Formula, Case, Method, Remark, Result
reaction SiI3OCH(CH2N(CH3)2)(CH3)* ⟶ dmap* + SiI3* on a NiSi(010) slab terminated by Ni and Si (cell axes ordered b < a < c), dmap: 1-dimethylamino-2-propoxide, harmonic transition-state theory on r2SCAN+rVV10//rev-vdW-DF2, "the same calculation in rev-vdW-DF2 missed its lab check on barriers; the path may rise further; it probably has a faster way to split; only an estimate, as no saddle converged", log10 of the reactive sticking coefficient at 300 °C 0.0
formation of Co(CH2CHCH)(CO)3* and H* from Co(CH2CHCH2)(CO)3* on the Co/Si-terminated CoSi(100) slab with Co preadsorbed at an areal density of 20.5 nm⁻², periodic surface cell of 1.56 square nanometres, harmonic transition-state theory on r2SCAN+rVV10//rev-vdW-DF2, "the same calculation in rev-vdW-DF2 missed its lab check on clean surfaces' barriers; the energy of spin polarization is rev-vdW-DF2's; DFT didn't follow the whole path; the slab's lower magnetic state isn't used; may be too fast, as any rise to the separated fragments isn't counted", log10 of the reactive sticking coefficient at 300 °C 0.0
Si2H6* dissociation to 2 SiH3* on the Mo(110) surface covered with 1.7 (CH3)3CN per nm², periodic surface cell of 1.75 square nanometres, harmonic transition-state theory on optB88-vdW//rev-vdW-DF2, "the same calculation in rev-vdW-DF2 missed its lab check on clean surfaces' barriers; the path may rise further; only an estimate, as no saddle converged; further bonds break past the saddle", "log10 of the reactive sticking probability at 300 °C, assuming no blocking by the layer -5.2"
reaction Ru(CH2CHCH2)2(cod)* → Ru(CH2CHCH2)(cod)* + CH2CHCH2* on Ru(0001) precovered with 10.1 H per nm², "1.59 nm² cell, cod: 1,5-cyclooctadiene", harmonic transition-state theory on rev-vdW-DF2, "this method missed its lab check on clean surfaces' barriers; the search may have missed a lower arrangement of the layer; any barrier to entering the layer is left out; may be too fast, as any rise to the separated fragments isn't counted", "log10 of the reactive sticking probability at 300 °C, assuming no blocking by the layer 0.0"
"MoBr4* → MoBr3* + Br* on Cl-precovered, Si-terminated Mo3Si(110) (7.4 Cl/nm²)", periodic surface cell of 1.35 square nanometres, harmonic transition-state theory on optB88-vdW//rev-vdW-DF2, "the same calculation in rev-vdW-DF2 missed its lab check on clean surfaces' barriers; the layer rearranges into a higher form than its reference, and a lower one may exist; any barrier to entering the layer is left out; may be too fast, as any rise to the separated fragments isn't counted", "log10 of the reactive sticking probability at 300 °C, assuming no blocking by the layer -0.8"
surface step SiH3N(CH3)2* → N(CH3)2* + SiH3* on Si-terminated C54-TiSi2(111) with a preadsorbed I coverage of 5.9 nm⁻², periodic surface cell of 1.36 square nanometres, harmonic transition-state theory on RPBE//rev-vdW-DF2, "the layer has a lower arrangement that the search missed; the surface itself rearranges; any barrier to entering the layer is left out; may be too fast, as any rise to the separated fragments isn't counted", "log10 of the reactive sticking probability at 300 °C, assuming no blocking by the layer -24.1"
splitting of surface-bound H2O into surface-bound OH and H on the rhodium (211) surface already carrying 1.7 ethylcyclopentadienyl ligands per square nanometer, periodic surface cell of 1.78 square nanometres, harmonic transition-state theory on optB88-vdW//rev-vdW-DF2, the same calculation in rev-vdW-DF2 missed its lab check on clean surfaces' barriers; any barrier to entering the layer is left out, "log10 of the reactive sticking probability at 300 °C, assuming no blocking by the layer -2.7"
the reaction N2H4* → 2 NH2* on Ir(111) precovered with 2.9 PF3 per nm², 1.03 nm² cell, harmonic transition-state theory on RPBE//rev-vdW-DF2, "the barrier may be too low, as DFT didn't follow the whole path; any barrier to entering the layer is left out", "log10 of the reactive sticking probability at 300 °C, assuming no blocking by the layer -0.9"
"Si2H6(ads) → SiH3SiH2(ads) + H(ads) on WSi2(112) (tetragonal, Si termination, Br precoverage 6.4 nm⁻²)", periodic surface cell of 1.24 square nanometres, harmonic transition-state theory on optB88-vdW//rev-vdW-DF2, the same calculation in rev-vdW-DF2 missed its lab check on clean surfaces' barriers; the layer has a lower arrangement that the search missed; the saddle has no imaginary mode on a rigid slab; the surface itself rearranges; the saddle is mainly another motion than the bond's breaking, "log10 of the reactive sticking probability at 300 °C, assuming no blocking by the layer -10.3"
cleavage of SiH3N(CH3)2* into SiH2N(CH3)2* + H* on a NiSi2(111) slab terminated by Si and pre-covered by 5.2 CH2CHCH2 per nm², periodic surface cell of 1.15 square nanometres, harmonic transition-state theory on RPBE//rev-vdW-DF2, "the layer has a lower arrangement that the search missed; the surface itself rearranges; the search may have missed a lower arrangement of the layer; the barrier may be too low, as DFT didn't follow the whole path; may be too fast, as any rise to the separated fragments isn't counted", "log10 of the reactive sticking probability at 300 °C, assuming no blocking by the layer -28.2"